Computed values

| Compound | Symmetry | Case | Method | Remark | Result |
|---|---|---|---|---|---|
| otherwise hydrogen-covered silicon (110) face | - | band of the antisymmetric deformation of SiH3 bonded to Si (2 modes per cell) at the reacting site after the step Si2H6(g) → Si2H5* + H* (at two bonded surface atoms (bare Si and bare Ge)), simulation cell of 1.3 nm² | r2SCAN+rVV10 | the product may have lower forms | lowest harmonic normal-mode frequency within the band 941 cm⁻¹; ν̃_harm of the band's highest-wavenumber component 952 cm⁻¹; harmonic infrared absorption frequency for surface-normal polarisation 941 cm⁻¹; harmonic wavenumber ν̃ probed by an in-plane electric field 948 cm⁻¹ |
| monoclinic zirconia | - | scandium–germanium complex (Sc_Zr–Ge_Zr), charge 0, spin 1/2, about C1 symmetry, nucleus: Zr with 7 O at 2.08 to 2.22 Å, 3.17 Å from the atom with the most spin | DD-PBE0 on HSE06 geometries | a lower, rearranged state exists; the isotropic part lacks core polarization | axial hyperfine parameter b of ⁹¹Zr (defined by A∥ = a + 2b) 0.23 MHz |
| cation–anion codoped Pca2₁ Hf0.5Zr0.5O2 (Y on 3.12% of cation sites, F on 1.56% of anion sites) | - | fully relaxed, single Zr16Hf15YO63F SQS | DFT-LDA | - | mean static k value at fixed strain 22.6; clamped static relative permittivity along a (long axis) 19.9; κ along b (static, fixed strain) 24.7; clamped static relative permittivity along the polar axis c 23.2 |
| α-cristobalite SiO2(101) with 4.9 single silanols per nm² | - | reaction Sn-O-H* + LaCp3 → Sn-O-La(C5H5)2* + CpH (next cycle's ligand exchange; following O-H* + SnCl4 → O-SnCl3* + HCl and then O-SnCl3* + H2O → O-SnCl2(OH)* + HCl and then O-SnCl2(OH)* + H2O → O-SnCl(OH)2* + HCl and then O-SnCl(OH)2* + H2O → O-Sn(OH)3* + HCl; the grafted Sn is bonded to one O and one OH of the surface), 1.63 nm² cell | r2SCAN+rVV10 | this method missed its lab check on barriers; the path ends above the lowest product, and the step's own rise may be far lower; the starting surface has a lower form | overall energy barrier including desorption (largest rise from any state to a subsequent one) 1.46 eV |
| amorphous In-Ga-Zn oxide (In:Ga:Zn = 3:2:1) | - | In atom (bonded to 5 O; 3.89 Å from the defect) at an O vacancy holding two H (charge 0; as two H on metals; the missing O was bonded to 2 In, 1 Ga and 1 Zn; nearest metals Zn at 1.7 Å, Ga at 2.0 Å, In at 2.8 Å, In at 2.8 Å and In at 3.2 Å) | LAK on r2SCAN geometries | such values missed their lab check, which had only other elements; a learned potential made the glass; includes a lasting rearrangement of the glass | ¹¹⁵In quadrupolar coupling constant C_Q 268 MHz |
| clean β-Mo2N(001) slab | - | ordered monolayer of the amine C18H39N (R-NH2 → RNH2*, R = octadecyl), surface density 3.69 molecules per nm², 2 in each cell | rev-vdW-DF2 | this kind of calculation missed its lab check; r2SCAN+rVV10's magnetism here may be an artefact | film thickness from the topmost atom of the uncoated substrate to the topmost atom of the monolayer, ignoring hydrogen 16.2 Å |
| bare β-Si3N4(10-10) | - | C atom (in C5H7O2; bonded to O and 2 C; one of 2 alike) of reacted acetylacetone (enol) (split into C5H7O2 (on Si) and H (on N)), coverage 0.76 per nm² | HSE06 ΔSCF on r2SCAN+rVV10 geometries | not checked against measurements; other products may be lower; less sure, as electrons probably drifted into a level that the hole pulls down | C 1s core-level shift (CLS) vs. C bonded to O and 2 C in gas-phase Hacac (C–O 1.25 Å, C–C 1.43–1.50 Å) -0.02 eV |
| IGZO | P2/m, monoclinic | oxygen–gallium complex (O_i–Ga_Zn), no cation disorder, net spin moment 0 μB in charge state +1 and 1 μB in charge state 0, charge state +1 being a metastable configuration | DD-r2SCAN | a lower electronic state was found; one charge is never the lowest (negative U); the pair isn't bound at some charges; one vibration describes it poorly; from an extrapolated curve; such barriers missed their lab check, and real ones can be far lower | classical electron-capture energy barrier from the crossing of the configuration-coordinate curves, initial charge +1 0.57 eV; E_b (Marcus), electron capture, q = +1 0.35 eV; Marcus barrier for hole capture in charge state 0 0.10 eV |
| amorphous GeSe2 network | - | reaction Ge-Se + HCl → Ge-Cl + H-Se of one molecule with one Ge-Se bond, for one representative 2.38 Å Ge–Se bond, attacked Ge coordinated by 4 Se, leaving Se by 2 Ge, Ge–Se–Ge angle 80° | PBE0-D3(BJ) on r2SCAN+rVV10 geometries | the same calculation in r2SCAN+rVV10 missed its lab check on reaction energies; a learned potential made the glass | E(product) − E(empty glass) − E(free molecule) 0.19 eV |
| AlSc | Pm-3m, cubic | Pt dissolved, element-rich limits at μ_i = μ_i(pure element) or where a vacancy formation energy reaches zero, other compounds neglected | RPBE on r2SCAN geometries | the same calculation in r2SCAN missed its lab check; may not be converged with the cell's size; this route is in doubt | equilibrium activation energy Q for diffusion via Sc vacancies in the Sc-rich limit, measured from its lowest-energy site 3.26 eV; equilibrium activation energy for diffusion by the Sc vacancy mechanism, relative to its most stable site (Al-rich limit) 1.01 eV |
| amorphous gallium zinc oxide with an atomic Ga:Zn ratio of 1:5 | - | O atom (of a hydroxyl; neighbours Zn at 2.00 Å (which has 4 O), Zn at 2.11 Å (4 O), Zn at 2.14 Å (4 O); H at 0.972 Å; 0.97 Å from the defect) at interstitial H (charge +1; as a hydroxyl; nearest metals Zn at 2.4 Å, Zn at 2.5 Å, Zn at 2.5 Å, Zn at 2.6 Å and Zn at 2.6 Å), broadening = 1 eV, energy calibrated to expt. ZnO peak | LAK with a full core hole on r2SCAN geometries | not checked against measurements; a learned potential made the glass | oxygen K-edge photoabsorption cross section at peak 1 of 4 1.07 Mb; O K-edge absorption cross section at the 2nd of 4 peaks 1.00 Mb; absolute height of the 3rd of 4 oxygen K-edge absorption peaks 1.24 Mb; O K-edge XAS peak cross-section (peak 4 of 4) 0.38 Mb |
| Zr-doped wurtzite AlN with Zr on 6.25% of cation sites and charge-compensating vacancies on 2.08% of cation sites | - | (0001) film with ε_xx = ε_yy = +2% in the film plane, one Al44Zr3N48 SQS supercell, all dipoles reversed together via the layered hexagonal structure | r2SCAN+rVV10 | this method missed its lab check; real films switch at far lower fields | E_c (intrinsic, max. path slope, forward) 22.0 MV/cm; intrinsic coercive field from max. dE/dP along the path, backward switching 22.1 MV/cm |
| ordered Ga0.25Al0.75P | P-43m, cubic | gadolinium atom occupying an aluminum lattice site, atomically ordered alloy | DD-RSH-CAM | - | d_NN(Gd–P) at q = 0 2.66 Å; Gd off-site displacement, q = 0 0.03 Å |
| homogeneous gas-phase protolytic reaction between AlHF2 and H2 producing AlH2F and HF | - | - | collision-limit rate theory on CCSD(T)//ωB97X-D3(BJ) | the same calculation in ωB97M-V missed its lab check on rates; no saddle was found, and the real rate may be far lower | upper limit to log₁₀ k at 100 °C (high-pressure limit, k in cm³ molecule⁻¹ s⁻¹) -32.9; upper limit to log₁₀ k at 200 °C (high-pressure limit, k in cm³ molecule⁻¹ s⁻¹) -27.6; upper limit to log₁₀ k at 300 °C (high-pressure limit, k in cm³ molecule⁻¹ s⁻¹) -24.2; upper limit to log₁₀ k at 400 °C (high-pressure limit, k in cm³ molecule⁻¹ s⁻¹) -21.8 |
| one adsorbed chromium atom at a step with a triangular microfacet (B type) on the (111) surface of iridium | - | - | DFT (PBEsol) | - | energy at the lower step edge relative to the terrace -0.784 eV |
| short-circuited Cr/PbTiO3/Cr heterostructure (tetragonal P4mm film, all layers (001)-oriented) | - | 16 cation planes thick, ending in TiO2 below and PbO above, bcc Cr strained to fit the film, abrupt single-domain model, polarized toward the top interface | LDA on r2SCAN+rVV10 geometries | the same calculation in HSE06 missed its lab check; carriers spilled into the film in r2SCAN+rVV10, so barriers and fields reflect a pinned band edge, not the interface | electron SBH at the interface on the tail side of the polarization vector 0.22 eV; electron barrier Φ_e at the interface with positive bound polarization charge -0.13 eV; φ_Bp at the interface where P points from the electrode into the film 1.41 eV; φ_Bp at the interface where P points from the film into the electrode 1.76 eV |
| amorphous gallium zinc oxide with an atomic Ga:Zn ratio of 1:1 | - | Zn atom (neighbours O at 1.87, 1.94 and 1.96 Å; nearest metal Zn at 2.85 Å; 2.32 Å from the defect) at interstitial H (charge +1; as a hydroxyl; nearest metals Zn at 2.3 Å, Zn at 2.3 Å, Ga at 2.4 Å, Zn at 2.5 Å and Ga at 3.0 Å) | r2SCAN ΔSCF | not checked against measurements; a learned potential made the glass; without the cell's charged background, about 0.2 eV higher per unit of positive charge | ΔBE(Zn 2p) relative to the Zn mean in the defect-free film 0.91 eV |
| the reaction MoH2Cp2* → MoHCp2* + H* on Mo(110) precovered with 4.6 NH per nm² | - | 1.75 nm² cell | RPBE//rev-vdW-DF2 | an adsorbate's ring lies on the surface, and has nearly left its metal | activation barrier relative to the adsorbed reactant 0.14 eV |
| c-boron nitride | - | boron antisite on the nitrogen site, charge 0, spin 1, about Cs symmetry, nucleus: B with 4 B at 1.59 to 1.74 Å, part of the defect and with the most spin | r2SCAN on HSE06 geometries | the ground state is unsure | C_Q(¹¹B) -3.68 MHz; local spin population from Voronoi analysis 0.710 electrons |
| initially bare W(110), after adsorbing 3.5 Br per nm² | - | reaction HBr(g) → Br(surface) + 1/2 H2(g), 0.85 nm² cell | r2SCAN+rVV10 | this method missed its lab check | average reaction energy from zero to this coverage -2.37 eV |
| H3PO4-aided aqueous reaction of water with the SiGe model cluster Si(GeH3)3-OH that breaks the Si–O bond | - | associative pathway, 3 additional explicit waters, etchant concentration 1 mol/L | ωB97M-V/C-PCM//B3LYP-D4 | this method missed its lab check | Gibbs free energy of association of the separated reactants into the reactant complex at 25 °C 22.8 kJ/mol; Gibbs energy change at 25 °C on going from the separated reactants to transition state 1 (Si-O formation accompanied by 2 H transfers) 88.4 kJ/mol; G(adduct intermediate) − G(separated reactants) at 25 °C 83.8 kJ/mol; G_rel of the second TS (Si–O bond rupture with 2 H transfers, 25 °C, isolated reactants = 0) 85.3 kJ/mol; Gibbs free energy of the product complex relative to the separated reactants at 25 °C 29.0 kJ/mol |
| rutile tin dioxide | - | beryllium atom occupying a tin lattice site, orientationally averaged, 1×10²⁰ cm⁻³ defects in the -2 charge state, Be displaced from the lattice site on relaxation, without phonon–carrier scattering | PBEsol (partly with r2SCAN force constants) + T-matrix and Boltzmann transport | the same calculation in r2SCAN missed its lab check on dopants that give free carriers | lattice thermal conductivity κ_L at 300 K in the mass-only approximation for defect scattering 32.7 W m⁻¹ K⁻¹ |
| Rh(acac)(CO)2 adsorbed on Rh(111) precovered with 3.8 CO per nm² | - | 1.57 nm² cell, acac: acetylacetonate | optB88-vdW//rev-vdW-DF2 | the same calculation in rev-vdW-DF2 missed its lab check on clean surfaces | E_ad (negative = bound) -3.59 eV; adsorption energy penalty vs. the clean surface (positive = weaker binding) -0.31 eV |
| SiH3(NiPr2) on wurtzite ZnO(0001) hydroxylated with 5.6 bridging OH per square nanometre | - | not dissociated, surface concentration 0.92E14 cm-2 | r2SCAN+rVV10 | the slab has an unscreened polarization field; at best metastable, as a reacted form is lower in r2SCAN+rVV10; a bond of the surface opens | shortest bond length between an H atom of the adsorbate and an Zn atom of the surface 1.69 Å; shortest bond length between an Si atom of the adsorbate and an O atom of the surface 1.70 Å; maximum change in Si–H bond length upon adsorption 0.255 Å; maximum change in Si–N bond length upon adsorption 0.030 Å; maximum change in C–N bond length upon adsorption 0.012 Å |
| Al,W-codoped polar orthorhombic Hf0.5Zr0.5O2 (Pca2₁) with 6.25% Al and 3.12% W on the cation sites | - | σ = 0, one Zr15Hf14Al2WO64 SQS supercell, coherent polarization reversal with polar/spacer layer exchange | r2SCAN+rVV10 | this method missed its lab check; another path to the same state is lower; real films switch at far lower fields | E_c (intrinsic, max. path slope, forward) 9.7 MV/cm; intrinsic coercive field from max. dE/dP along the path, backward switching 9.4 MV/cm |
| free-standing (111) slab of polar orthorhombic (Pca21) ZrO2 with 6 cation layers | - | polar axis c, with 1 × (OH⁻ added on the positive face and H⁺ added on the negative face), doped with 1 Ge for Zr per 46 Å² cell, dopants in the outermost cation layer at the polarization's positive face | r2SCAN on r2SCAN+rVV10 geometries | not checked against measurements | E_sol (from rutile GeO2, releasing m-ZrO2) 0.492 eV per Ge |
| the reaction AlCpCl2* → AlCpCl* + Cl* on Al-terminated NiAl(100) | - | - | optB88-vdW//rev-vdW-DF2 | the same calculation in rev-vdW-DF2 missed its lab check | E_TS relative to the gas-phase reactant -3.05 eV |
| Sn_W with adjacent adsorbed H in monolayer 2H-WSe2 without substrate | - | - | r2SCAN+rVV10 | the same atoms are lower as another defect; such values missed their lab check | (0/+) charge transition level above the VBM 0.13 eV; (0/+) charge transition level below the CBM 1.57 eV; ε(+1/0) − E_vac -5.22 eV; (−/0) charge transition level above the VBM 0.91 eV; (−/0) charge transition level below the CBM 0.79 eV; ε(0/-1) − E_vac -4.43 eV |
| ScF3(100) at its sixfold site | - | ligand transfer F* + SiCl4 → Cl* + SiFCl3, which hands Cl to a top Sc atom (originally bonded to 6 F), 1.62 nm² cell | rev-vdW-DF2//r2SCAN+rVV10 | r2SCAN+rVV10 missed its lab check on barriers | reaction barrier with respect to the adsorbed reactant 0.45 eV; relative energy of the transition state, with the separated reactants as zero -0.06 eV; reverse barrier from the adsorbed products 0.79 eV |
| abstraction SiBr4(g) + SiH3(g) → SiBr3(g) + SiH3Br(g) | - | - | transition-state theory with Eckart tunneling on ωB97M-V//ωB97X-D3(BJ) | - | log10 P_rxn (per collision, T = 300 °C, high-pressure limit) -6.7 |
| a-SiOₓ (x = 1.75, Si40O70 model) | - | reaction Si-O + H2 → Si-H + H-O of one molecule with one Si-O bond, at one 1.63 Å bond picked as typical, with the attacked Si bonded to 3 O and 1 Si, and the leaving O to 2 Si at an angle of 144° to the bond, in the product | r2SCAN+rVV10 | the glass is a bond-switching model | atoms-in-molecules (AIM) charge on the Si undergoing attack 2.52 e; Bader charge on the leaving O atom -1.45 e; Bader charge of the molecule's attacking hydrogen -0.66 e; AIM charge on the hydrogen atom being transferred 0.65 e |
| monoclinic hafnium oxide | P2_1/c, monoclinic | copper–indium complex (Cu_i–In_Hf), charge -1, spin 1/2, about C1 symmetry, nucleus: In with 7 O at 2.16 to 2.34 Å and 1 Cu at 2.58 Å, part of the defect, 2.58 Å from the atom with the most spin | PBEsol on HSE06 geometries | this charge is never the stable one; the isotropic part lacks core polarization | isotropic hyperfine coupling constant a_iso for ¹¹⁵In 74.3 MHz; ¹¹⁵In dipolar hyperfine coupling T (A∥ = A_iso + 2T) -0.44 MHz |